{"formula": "Sc2HfZr3Zn6", "sg": "I4mm", "xc": "PET-MAD-S 1.6 (machine-learned potential)", "shear modulus (Hill average) [GPa]": 27.22, "Young's modulus (Hill average) [GPa]": 74.44, "highest zone-centre vibration of the computed cell [cm⁻¹]": 239.3, "energy of mixing from ScZr2Zn3 and ScHf2Zn3 in the P4/mmm structure [meV/atom]": 0.933, "Poisson's ratio (Hill average)": 0.367, "longitudinal speed of sound in a polycrystal [km/s]": 4.287}
{"formula": "Sc2STe2", "sg": "Cm", "case": "ultrathin sheet, layer count 2", "xc": "LDA", "cleavage energy [J/m²]": 0.2}
{"formula": "YHBrI", "sg": "P-3m1", "case": "sheet, 1 layer", "xc": "r2SCAN+rVV10", "remark": "doubtful", "ionization potential [eV]": 6.4}
{"formula": "Sc5Ga2Sn", "sg": "Fmmm", "case": "neutral Sn monovacancy (VSn), 32-atom supercell, elemental reference states", "xc": "GGA-PBEsol", "defect formation energy [eV]": 3.8}